{"formula": "Sn14GeC", "sg": "F-43m, cubic", "xc": "PBE+D3(BJ)", "near-Fermi-level density of states (DOS, window half-width ≈ 0.4 eV) [states/eV per atom]": 0.237, "Voigt–Reuss–Hill shear modulus [GPa]": 19.21, "Young's modulus (Voigt–Reuss–Hill average) [GPa]": 49.88, "highest Gamma-point phonon wavenumber of the calculated cell [cm^-1]": 356.8, "enthalpy of mixing ΔH_mix from the P-43m end members Sn7Ge and Sn7C [meV per atom]": 10.18}
{"formula": "AlBAsSb", "sg": "R3m", "case": "neutral As vacancy, 28-atom cell", "xc": "r2SCAN", "near-Fermi-level density of states (DOS, window half-width ≈ 0.4 eV) [states/eV per atom]": 0.150}
{"formula": "MnFeAuAl", "sg": "F-43m", "case": "neutral Au-on-Mn antisite, 32-atom cell", "xc": "PBEsol", "near-Fermi-level density of states (DOS, window half-width ≈ 0.4 eV) [states/eV per atom]": 0.552, "spin polarisation of the electronic states near the Fermi level [%]": 5.12, "total spin moment per cell [μ_B]": 36.67, "highest spin moment of any atom [μ_B]": 3.049}
{"formula": "NiSi", "sg": "Pmmn", "case": "neutral Si vacancy, 32-atom cell", "xc": "r2SCAN", "near-Fermi-level density of states (DOS, window half-width ≈ 0.4 eV) [states/eV per atom]": 0.212}
{"formula": "Re3MoO12", "sg": "P4/mmm, tetragonal", "case": "substitutional Cl impurity at the O site (site 4 of 4), sublattice concentration 1/24", "xc": "PBEsol", "remark": "doubtful: the cell isn't fully relaxed", "near-Fermi-level density of states (DOS, window half-width ≈ 0.4 eV) [states/eV per atom]": 0.240}
{"formula": "Ti5Ga4", "sg": "P63/mcm", "xc": "LDA", "near-Fermi-level density of states (DOS, window half-width ≈ 0.4 eV) [states/eV per atom]": 1.060}
{"formula": "TaW3S6Te2", "sg": "P3m1, trigonal", "case": "neutral antisite Te on the S sublattice (site 3 of 6), calculated in a cell of 36 atoms", "xc": "PBE", "near-Fermi-level density of states (DOS, window half-width ≈ 0.4 eV) [states/eV per atom]": 0.236}
{"formula": "ordered TiSi0.75Ge0.25", "sg": "Fmmm, orthorhombic", "case": "substitutional Ni impurity at the Ge site, sublattice concentration 1/4", "xc": "PBEsol", "near-Fermi-level density of states (DOS, window half-width ≈ 0.4 eV) [states/eV per atom]": 0.626}
{"formula": "cubic titanium hydride", "case": "substitutional Nb impurity at the Ti site, sublattice concentration 1/8", "xc": "PBE", "remark": "doubtful: the average over energy may be far from the value at the Fermi level itself, and can even change the other way", "near-Fermi-level density of states (DOS, window half-width ≈ 0.4 eV) [states/eV per atom]": 0.467}
{"formula": "tungsten monoboride", "sg": "C2/c, monoclinic", "xc": "PBE", "near-Fermi-level density of states (DOS, window half-width ≈ 0.4 eV) [states/eV per atom]": 0.314}
{"formula": "Pt2Al3", "sg": "P-3m1, trigonal", "case": "substitutional Sn impurity at the Al site (11-fold site), -0.8% (0001) epitaxial strain, dopant fraction 1/27", "xc": "PBEsol", "near-Fermi-level density of states (DOS, window half-width ≈ 0.4 eV) [states/eV per atom]": 0.178}
{"formula": "famatinite Cu3SbS4", "sg": "I-42m", "xc": "BLYP", "near-Fermi-level density of states (DOS, window half-width ≈ 0.4 eV) [states/eV per atom]": 0.293}
{"formula": "Pt2SSe2Te", "sg": "Pm, monoclinic", "case": "substitutional Bi impurity at the Se site (site 1 of 2), 25% Bi substitution", "xc": "PBE+D3(BJ)", "near-Fermi-level density of states (DOS, window half-width ≈ 0.4 eV) [states/eV per atom]": 0.261}
{"formula": "Na5C3N6", "sg": "Im-3m, cubic", "case": "neutral antisite N on the C sublattice, calculated in a cell of 28 atoms", "xc": "PBE", "remark": "doubtful: the average over energy may be far from the value at the Fermi level itself, and can even change the other way", "near-Fermi-level density of states (DOS, window half-width ≈ 0.4 eV) [states/eV per atom]": 0.211}
{"formula": "Si3C", "sg": "P3m1, trigonal", "case": "neutral vacancy on the Si sublattice (site 8 of 9), calculated in a cell of 36 atoms", "xc": "r2SCAN+rVV10", "near-Fermi-level density of states (DOS, window half-width ≈ 0.4 eV) [states/eV per atom]": 0.142}
{"formula": "YHfC4", "sg": "Pmmm", "case": "Ca substituting for Y, 25% Ca", "xc": "PBEsol", "near-Fermi-level density of states (DOS, window half-width ≈ 0.4 eV) [states/eV per atom]": 0.216}